PBE+D3 gives GaAlP2 (space group P-4m2) a hole eff. mass (directional harmonic avg.) of 0.271 m0.
GGA-PBEsol predicts that Ta2AgLiO6 (space group R32) (+1.5% isotropic strain within the (0001) plane) (remark: doubtful) has a hole eff. mass (directional harmonic avg.) of 1.972 m0.
RPBE predicts that a two-dimensional crystal of MoS2 (uniaxial strain of +3% parallel to the shortest primitive vector) has a hole eff. mass (directional harmonic avg.) of 2.095 m0, a strain energy E_s of 9.010 meV atom⁻¹ and a uniaxial stress as force per unit width (positive for tension) of 3.136 N/m.
rev-vdW-DF2 gives GeBi4Te7 (space group P-3m1) (at 2 GPa) a hole eff. mass (directional harmonic avg.) of 0.051 m0.
vdW-DF-cx gives ordered Hg0.2Mg0.8Te (space group I-4) a hole eff. mass (directional harmonic avg.) of 0.355 m0.
PBE+D3(BJ) predicts that a two-dimensional crystal of BiSb3Te6 (ε_biax = +0.5% in plane) (remark: doubtful) has a hole eff. mass (directional harmonic avg.) of 0.443 m0.
GGA-PBE predicts that Li3PS4 (space group I-42m) (at 5 GPa) has a hole eff. mass (directional harmonic avg.) of 1.194 m0.
GGA-PBEsol gives NaLaTi2O6 (space group I-42m) (+1.5% shear strain between [110] and [001]) (remark: doubtful: the cells may differ in a second way, such as a distortion that only some of them made, so their differences needn't come from the stated change) a hole eff. mass (directional harmonic avg.) of 1.851 m0, a strain energy E_s of 0.070 meV atom⁻¹ and a shear component of the stress tensor of 1.463 GPa.
LAK predicts that ordered YAl0.5In0.5N2 (space group R3m) has a hole eff. mass (directional harmonic avg.) of 0.696 m0.
DFT-LDA predicts that ordered W0.5Mo0.5SSe (space group Pm) (-1.5% isotropic strain within the (001) plane) has a hole eff. mass (directional harmonic avg.) of 0.850 m0.
GGA-PBE gives BiAuO2 (space group P3m1) a hole eff. mass (directional harmonic avg.) of 1.050 m0.
r2SCAN meta-GGA predicts that Ga2SrSe4 (space group Cccm) (+2.4% isotropic strain within the (010) plane) has a hole eff. mass (directional harmonic avg.) of 0.719 m0, a strain energy E_s of 7.739 meV atom⁻¹ and a ⟨σ_∥⟩ (tension positive) of 1.884 GPa.
rev-vdW-DF2 gives MgSn5O6 (space group P4mm) (+0.75% isotropic strain within the (001) plane) a hole eff. mass (directional harmonic avg.) of 1.397 m0, a strain energy E_s of 0.911 meV atom⁻¹ and a ⟨σ_∥⟩ (tension positive) of 1.212 GPa.
GGA-PBEsol gives In2O3 (space group R-3) (remark: doubtful) a hole eff. mass (directional harmonic avg.) of 1.835 m0.
PBE+D3(BJ) predicts that SnCl4 (space group P2/c) (remark: doubtful) has a hole eff. mass (directional harmonic avg.) of 2.018 m0.
PBEsol+U gives ordered Ge0.5Si0.5O2 (space group Cmmm) a hole eff. mass (directional harmonic avg.) of 1.256 m0.
optB88-vdW gives GeHf5N8 (space group Pm) (remark: doubtful) a hole eff. mass (directional harmonic avg.) of 1.704 m0.
PBEsol+D3(BJ) gives CdHgZn2S4 (space group P3m1) (+1% biaxial strain in the (0001) plane) a hole eff. mass (directional harmonic avg.) of 0.451 m0, a strain energy E_s of 1.453 meV atom⁻¹ and a ⟨σ_∥⟩ (tension positive) of 1.052 GPa.
vdW-DF2 predicts that ordered GaP0.6As0.4 (space group R3m) (-1.5% strain applied along the [1-100] axis) has a hole eff. mass (directional harmonic avg.) of 0.131 m0.
GGA-PBEsol gives beta-Sc3LaB4O12 (-3% strain applied along the [1-100] axis) a hole eff. mass (directional harmonic avg.) of 1.780 m0, a strain energy E_s of 4.236 meV atom⁻¹ and a uniaxial normal stress (compression negative) of -4.338 GPa.
GGA-PBE predicts that ordered Sn1.5Ge0.5SiN4 (space group Pm) (+1.5% isotropic strain within the (100) plane) (remark: doubtful) has a hole eff. mass (directional harmonic avg.) of 2.195 m0.
r2SCAN meta-GGA gives K5NaSe3 (space group P-62m) (on the lattice of Rb5NaSe3) (remark: doubtful) a hole eff. mass (directional harmonic avg.) of 2.040 m0.
r2SCAN meta-GGA gives rock-salt BaSe (space group Fm-3m) a hole eff. mass (directional harmonic avg.) of 0.508 m0.
GGA-PBE gives a two-dimensional crystal of BiSbSeTe2 (ε_biax = +4% in plane) a hole eff. mass (directional harmonic avg.) of 0.661 m0, a strain energy E_s of 21.81 meV atom⁻¹ and an average in-plane stress (tensile positive) of 2.641 N/m.